DFT results

[B3LYP-D4/C-PCM] second transition state in the aqueous cleavage of the Ge-H bond of Ge(SiH3)(OH)2-H (a cluster model of SiGe) by water, 3 further explicit waters, in pure water, associative path; at this point: Ge-H breaks and H transfer: Ge–H distance to the leaving group = 1.849 Å, imaginary-mode frequency νi (magnitude) = 1013 cm⁻¹
[B3LYP-D4/C-PCM] the transition state in the aqueous cleavage of the Ge-H bond of Ge(SiH3)2F-H (a cluster model of SiGe) by HF2⁻, 3 further explicit waters, etchant at 1 mol/L, direct path with no adduct; at this point: 2 Ge-F bonds form, Ge-H breaks and H transfer: Ge–H distance to the leaving group = 1.896 Å, imaginary-mode frequency νi (magnitude) = 337 cm⁻¹
[B3LYP-D4/C-PCM] first intermediate in the aqueous oxidation of the Ge-H bond of GeF3-H by H2O2, 3 further explicit waters, etchant at 1 mol/L, multistep oxidation; at this point: adduct: Ge–H distance to the leaving group = 1.524 Å
[B3LYP-D4/C-PCM] intermediate in the aqueous cleavage of the Ge-H bond of Ge(SiH3)2(OH)-H (a cluster model of SiGe) by F⁻, 3 further explicit waters, etchant at 1 mol/L, associative path; at this point: adduct: Ge–H distance to the leaving group = 1.536 Å, interatomic distance between Ge and F in the new bond = 2.353 Å, angle between the newly formed bond and the leaving-group bond = 82 degrees
[B3LYP-D4/C-PCM] Ge(GeH3)2(SiH3)-H in water, pre-attack state, target bond denoted by the dash: Ge–H distance to the leaving group = 1.548 Å
[B3LYP-D4/C-PCM] transition state in the aqueous oxidation of the Ge-H bond of GeH(SiH3)(OH)-H (a cluster model of SiGe) by peracetic acid, 3 further explicit waters, etchant at 1 mol/L, one-step oxidation; at this point: Ge-O forms, H-O forms, Ge-H breaks and O-O breaks: Ge–H distance to the leaving group = 1.638 Å, imaginary-mode frequency νi (magnitude) = 831 cm⁻¹, Ge···O distance for the bond being formed = 2.969 Å, bond angle between the attacking and departing groups = 12 degrees
[B3LYP-D4/C-PCM] second transition state in the aqueous cleavage of the Ge-H bond of Ge(GeH3)F2-H (a cluster model of germanium) by F⁻, 3 further explicit waters, etchant at 1 mol/L, associative path; at this point: Ge-O forms: Ge–H distance to the leaving group = 1.576 Å, imaginary-mode frequency νi (magnitude) = 64 cm⁻¹, Ge···O distance for the bond being formed = 2.880 Å, bond angle between the attacking and departing groups = 84 degrees
[B3LYP-D4/C-PCM] transition state in the aqueous oxidation of the Ge-H bond of GeH3-H by peracetic acid, 3 further explicit waters, etchant at 1 mol/L, one-step oxidation; at this point: Ge-O forms, H-O forms, Ge-H breaks and O-O breaks: Ge–H distance to the leaving group = 1.643 Å, imaginary-mode frequency νi (magnitude) = 809 cm⁻¹, Ge···O distance for the bond being formed = 2.975 Å, bond angle between the attacking and departing groups = 7 degrees
[B3LYP-D4/C-PCM] second transition state in the aqueous cleavage of the Ge-H bond of Ge(OH)3-H by OH⁻, 3 further explicit waters, etchant at 1 mol/L, associative path; at this point: Ge-H breaks: Ge–H distance to the leaving group = 2.644 Å, imaginary-mode frequency νi (magnitude) = 288 cm⁻¹
[B3LYP-D4/C-PCM] second intermediate in the aqueous cleavage of the Ge-H bond of GeH(SiH3)(OH)-H (a cluster model of SiGe) by OH⁻, 3 further explicit waters, etchant at 1 mol/L, associative path; at this point: with the bond broken and a new group on the center: Ge–H distance to the leaving group = 3.472 Å
[ωB97X-D3(BJ)] gaseous GeH(OMe)⁻, doublet, anion of: hydrido(methoxo)germanium: Ge–H interatomic distance (central atom to ligand) = 1.632 Å, Ge–O distance = 1.886 Å, H–Ge–O interatomic angle = 95 degrees
[ωB97X-D3(BJ)] gaseous GeH2(NMe2)2, name: bis(dimethylamino)germane: Ge–H interatomic distance (central atom to ligand) = 1.547 Å, Ge–N interatomic distance (central atom to ligand) = 1.829 Å, hydrogen–germanium–hydrogen angle = 111 degrees, smallest H–Ge–N valence angle = 105 degrees, maximum H-Ge-N angle = 115 degrees, nitrogen–germanium–nitrogen angle = 106 degrees
[B3LYP-D4/C-PCM] second transition state in the aqueous oxidation of the Ge-H bond of GeH(GeH3)F-H (a cluster model of germanium) by H2O2, 3 further explicit waters, etchant at 1 mol/L, multistep oxidation; at this point: H-O forms, Ge-H breaks and O-O breaks: Ge–H distance to the leaving group = 1.618 Å, imaginary-mode frequency νi (magnitude) = 742 cm⁻¹
[B3LYP-D4/C-PCM] transition state in the aqueous cleavage of the Ge-H bond of GeH(GeH3)2-H (a cluster model of germanium) by acid hydrolysis with H3O⁺, 3 further explicit waters, etchant at 1 mol/L, direct path with no adduct; at this point: Ge-O forms, Ge-H breaks and 2 H transfers: Ge–H distance to the leaving group = 1.793 Å, imaginary-mode frequency νi (magnitude) = 719 cm⁻¹, Ge···O distance for the bond being formed = 2.391 Å, bond angle between the attacking and departing groups = 173 degrees
[B3LYP-D4/C-PCM] transition state in the aqueous cleavage of the Ge-H bond of Ge(SiH3)3-H (a cluster model of SiGe) by HF, 3 further explicit waters, etchant at 1 mol/L, direct path with no adduct; at this point: Ge-F forms, Ge-H breaks and H transfer: Ge–H distance to the leaving group = 1.787 Å, imaginary-mode frequency νi (magnitude) = 1021 cm⁻¹, Ge···F distance for the bond being formed = 2.127 Å, bond angle between the attacking and departing groups = 178 degrees
[PBE0-D3(BJ)] gaseous GeHEt3: d(Ge-H), centre to ligand = 1.543 Å, d(Ge-C), centre to ligand = 1.959 Å, IAO partial charge of the central Ge atom = 0.80 e, q(Ge) of the central atom from Bader analysis = 1.51 e
[B3LYP-D4/C-PCM] Ge(SiH3)(OH)2-H in water, pre-attack state, target bond denoted by the dash: Ge–H distance to the leaving group = 1.540 Å
[B3LYP-D4/C-PCM] transition state in the aqueous cleavage of the Ge-H bond of GeH(GeH3)2-H (a cluster model of germanium) by H3PO4, 3 further explicit waters, etchant at 1 mol/L, direct path with no adduct; at this point: Ge-O forms, Ge-H breaks and 3 H transfers: Ge–H distance to the leaving group = 1.799 Å, imaginary-mode frequency νi (magnitude) = 727 cm⁻¹, Ge···O distance for the bond being formed = 2.270 Å, bond angle between the attacking and departing groups = 171 degrees
[ωB97X-D3(BJ)] gaseous GeHBr2, name: dibromogermyl radical: Ge–H distance = 1.547 Å, Ge–Br interatomic distance (central atom to ligand) = 2.293 Å, bromine–germanium–bromine angle = 109 degrees, smallest Br–Ge–H valence angle = 107 degrees, maximum Br-Ge-H angle = 108 degrees
[ωB97X-D3(BJ)] GeH4 + CH3OH → GeH3OCH3 + H2 protolysis transition state in the gas phase, on the singlet potential energy surface: r(Ge–H) for the bond being broken = 1.93 Å, Mayer bond order of the breaking Ge–H bond = 0.49, r(H–O) for the bond being broken = 1.14 Å, Mayer bond order of the breaking H–O bond = 0.51, incipient Ge–O bond distance = 2.01 Å, Mayer bond order of the incipient Ge···O bond = 0.52
[B3LYP-D4/C-PCM] intermediate in the aqueous oxidation of the Ge-H bond of Ge(OH)3-H by HO2⁻, 3 further explicit waters, etchant at 1 mol/L, multistep oxidation; at this point: adduct: Ge–H distance to the leaving group = 1.539 Å
[ωB97X-D3(BJ)] gaseous GeHMeCl⁻, singlet, anion of: chlorohydrido(methyl)germanium: Ge–H interatomic distance (central atom to ligand) = 1.611 Å, Ge–C distance = 2.028 Å, Ge–Cl distance = 2.358 Å, C–Ge–Cl interatomic angle = 94 degrees, C–Ge–H interatomic angle = 95 degrees, Cl–Ge–H interatomic angle = 94 degrees
[ωB97X-D3(BJ)] gaseous GeHFCl2, name: dichlorofluorogermane: Ge–H distance = 1.518 Å, Ge–F distance = 1.722 Å, Ge–Cl interatomic distance (central atom to ligand) = 2.113 Å, chlorine–germanium–chlorine angle = 109 degrees, Cl–Ge–F interatomic angle = 107 degrees, Cl–Ge–H interatomic angle = 112 degrees
[B3LYP-D4/C-PCM] the intermediate in the aqueous cleavage of the Ge-H bond of GeH2(SiH3)-H (a cluster model of SiGe) by OH⁻, 3 further explicit waters, etchant at 1 mol/L, direct path with no adduct; at this point: with the bond broken and a new group on the center: Ge–H distance to the leaving group = 3.500 Å, interatomic distance between Ge and O in the new bond = 1.829 Å, angle between the newly formed bond and the leaving-group bond = 41 degrees